Calculated properties

Task: estimate the r²SCAN result for MnNi5 (Cmmm, No. 65).
Answer: maximum atomic magnetic moment μ_max 3.53 μB, volume magnetization μ0M 1.24 T, modulus of the electron spin polarization P(EF) 50 % and E(lowest non-FM order) − E(FM) 54 meV per magnetic atom

Task: estimate the r²SCAN result for Cs2MgBr2Cl2 (I4/mmm, No. 139).
Answer: elastic shear modulus 8 GPa and E-modulus 20 GPa

Q: What does HSE give for LiBa2BiTe (P6_3/mmc, No. 194)?
A: The theoretical minimum direct band gap is 1.96 eV and the theoretical fundamental gap including spin–orbit effects is 0.79 eV.

Task: estimate the r2SCAN+rVV10 result for NaTiW3Si8N16 (P-6m2, No. 187).
Answer: magnetic moment per atom 0.00 μ_B/atom

Q: What does GGA-PBEsol give for rhombohedral germanium selenide (R3m, No. 160)?
A: The magnetic moment per atom is 0.00 μ_B/atom.

Q: What does r²SCAN give for AlSi4C4N (Pmn2_1, No. 31)?
A: The volume is 10.4 A^3/atom.

Q: What does a hydrogen-like model (on r2SCAN+rVV10's band mass) give for H_i in OsAs4 (P2_1/c, No. 14) (remark: a hydrogen-like estimate)?
A: The donor transition level below the conduction band minimum is 0.01 eV and the deepest defect level measured from the nearest band edge is 0.01 eV.

Q: What does r²SCAN give for Pt4Ga3Ge4 (P6_3mc, No. 186)?
A: The volume is 17.6 A^3/atom.